{"formula": "bare tungsten(110)", "case": "dichlorobis(cyclopentadienyl)hafnium adsorbed on a full inhibitor layer of bis(dimethylamino)dimethylsilane (bound by SiMe2(NMe2)2 → SiC4H12N* + C2H6N*; 1.3 per nm²), less one molecule per cell,, simulation cell cross-section 1.48 nm²", "xc": "transition-state theory on r2SCAN+rVV10", "remark": "not checked against measurements; with estimated vibrations", "Arrhenius activation energy of molecular desorption (250 °C) [eV]": 2.06, "log10 of the prefactor of molecular desorption in s⁻¹ (250 °C)": 18.8, "log10 of the rate constant of molecular desorption in s⁻¹ (150 °C)": -5.9, "log10 of the rate constant of molecular desorption in s⁻¹ (250 °C)": -1.1, "log10 of the rate constant of molecular desorption in s⁻¹ (350 °C)": 2.0}
{"formula": "wurtzite GaN", "sg": "P63mc", "case": "Ca on Ga's site, charge -1, no free-carrier scattering, 1e20 defects/cm³, 300 K, relaxation-time approximation", "xc": "PBEsol (partly with r2SCAN force constants) + T-matrix and Boltzmann transport", "remark": "the same calculation in r2SCAN missed its lab check on dopants that give free carriers; the defect's scattering is probably a little low", "phonon frequency (below which 50% of the heat is carried) [THz]": 2.5, "phonon mean free path (below which 50% of the heat is carried) [nm]": 330}
{"formula": "Si3N4", "case": "recoiling N atom, β-Si3N4 structure, on a threefold axis, bonded to 3 Si, 182-atom cell at 0 K, kicked about 3° off [-1010], 50° from pointing at a bonded neighbour, on a line that passes 1.3 Å from the Si atom 1.1 Å ahead", "xc": "r2SCAN molecular dynamics", "remark": "not checked against measurements; the damage lies in a narrow window, as a stronger kick left none; from the kinematics of one head-on collision with a free atom", "minimum Xe ion energy to give the threshold recoil (for any lasting damage) [eV]": 39.3, "minimum electron energy to give the threshold recoil (for any lasting damage) [keV]": 81.0}
{"formula": "Ta on the Si site at the (112)[1-10] symmetric tilt grain boundary in C11b MoSi2", "case": "areal solute density 1/0.82 nm⁻²", "xc": "RPBE", "remark": "not checked against measurements", "Rice-Wang change in the work of separation per solute atom (negative if embrittling) (solute at its most stable site on either fracture surface) [eV]": 0.34}
{"formula": "gallium zinc oxide (amorphous, 2 Ga per 1 Zn)", "case": "O atom (bonded to 2 Ga and 1 Zn; 3.06 Å from the defect) at interstitial H (charge -1; as a hydroxyl; nearest metals Zn at 2.6 Å, Zn at 2.6 Å, Zn at 2.6 Å, Zn at 2.7 Å and Zn at 2.7 Å)", "xc": "r2SCAN", "remark": "such values missed their lab check; a learned potential made the glass; metals trap two of the electrons, and in HSE06 such forms are almost never as stable as charge +1; includes a lasting rearrangement of the glass; the sign means little, as η is near 1", "quadrupole coupling C_Q of ¹⁷O [MHz]": 5.11, "field-gradient asymmetry η": 0.92}
{"formula": "the gas-phase reaction Al(CH3CH(CH3)O)(CH3)2 + SiH(NH2)3 → AlH(CH3CH(CH3)O)(CH3) + Si(CH3)(NH2)3", "case": "second reactant: a molecular model of a hydride on nitride; surface modeled: silicon nitride", "xc": "ωB97X-D3(BJ)", "Al-H distance (new bond in the first product) [Å]": 1.59, "Al-H Mayer bond order (new bond in the first product)": 0.96, "Hirshfeld charge on the Al in the first product [e]": 0.58, "Si-C distance (new bond in the second product) [Å]": 1.87, "Si-C Mayer bond order (new bond in the second product)": 1.12, "Hirshfeld charge on the Si in the second product [e]": 0.45}
{"formula": "amorphous HfO2 at 6.7 OH per nm² with surface O-MoO2Cl* formed via O-H* + MoO2Cl2 → O-MoO2Cl* + HCl", "case": "reaction MoO2Cl* + H2 → MoHOCl(OH)*, 1.19 nm² periodic slab, gas held at 10 Pa", "xc": "transition-state theory on rev-vdW-DF2//r2SCAN+rVV10", "remark": "not checked against measurements; a lower path may exist; one patch of a glass that a learned potential made; the product can fall back, so it assumes a further step that takes 1 s; with estimated vibrations", "log10 of the net rate per site in s⁻¹, ignoring competing reactions (150 °C)": -16.9, "log10 of the net rate per site in s⁻¹, ignoring competing reactions (250 °C)": -15.9, "log10 of the net rate per site in s⁻¹, ignoring competing reactions (350 °C)": -15.2, "log10 of the net rate per site in s⁻¹, ignoring competing reactions (450 °C)": -14.8}
{"formula": "AlN (wurtzite), Y content 8.33% of cation sites", "case": "(0001) thin film under +2% biaxial strain, one quasirandom Al44Y4N48 supercell, monodomain state", "xc": "PBEsol", "remark": "not checked against measurements", "piezoelectric constant e33 [C/m²]": 2.24, "piezoelectric constant e31 [C/m²]": -0.59, "piezoelectric constant e15 [C/m²]": -0.22, "piezoelectric constant e31,f of a clamped film [C/m²]": -1.56}
{"formula": "methylated a-SiO2 representing SiOCH, with surface densities of 2.8 nm⁻² for Si-CH3 and 1.4 nm⁻² for OH", "case": "reaction Ru(tmm)(CO)3 → Ru(tmm)(CO)2* + CO (Ru(tmm)(CO)3 = tricarbonyl(trimethylenemethane)ruthenium), simulation cell cross-section 1.45 nm²", "xc": "r2SCAN+rVV10", "remark": "one patch of a glass that a learned potential made; the slab may have a lower form", "length of the new Ru-O bond in the product [Å]": 2.31}
{"formula": "indium gallium oxide (amorphous, 1 In per 5 Ga)", "case": "random atom, defect-free", "xc": "LAK ΔSCF on r2SCAN geometries", "remark": "not checked against measurements; a learned potential made the glass", "core-level In 3d binding-energy shift (relative to its element's mean in the defect-free film, highest of 4 sites) [eV]": 0.39, "scatter (1σ) of the core-level In 3d binding-energy shift (over 4 sites) [eV]": 0.35, "core-level O 1s binding-energy shift (relative to its element's mean in the defect-free film, mean over 16 sites) [eV]": -0.08, "core-level O 1s binding-energy shift (relative to its element's mean in the defect-free film, lowest of 16 sites) [eV]": -0.87, "core-level O 1s binding-energy shift (relative to its element's mean in the defect-free film, highest of 16 sites) [eV]": 0.77, "scatter (1σ) of the core-level O 1s binding-energy shift (over 16 sites) [eV]": 0.40}
{"formula": "TiO2 (anatase, clean (101) surface)", "case": "reaction MoO2Cl2 → MoO2Cl* + Cl* (dissociative adsorption), periodic surface cell, 1.16 nm²", "xc": "ωB97M-V//r2SCAN+rVV10", "remark": "not checked against measurements", "adsorption energy before reaction (negative if bound) [eV]": -1.53, "reaction energy (from the separated reactants to the product) [eV]": -1.73}
{"formula": "nickel monoaluminide", "sg": "Pm-3m, #221", "case": "freestanding 0.61 nm (110) film, 3 atomic planes, ordered array of 8.6 Cl adatoms per nm² on the upper surface, at 300 K, current flow in the [001] direction", "xc": "RPBE on rescaled r2SCAN geometries", "remark": "not checked against measurements; the adsorbed atoms are so close that they probably repel and overlap", "ballistic conductance per width [G₀/nm]": 6.23, "ballistic conductance per cross-sectional area [×10¹⁵ S/m²]": 0.780, "ratio to the bulk's ballistic conductance per area": 0.808, "ratio to the bulk's conductivity (at the same constant relaxation time)": 0.635, "ratio to the clean film's ballistic conductance (along the same crystal direction)": 0.675}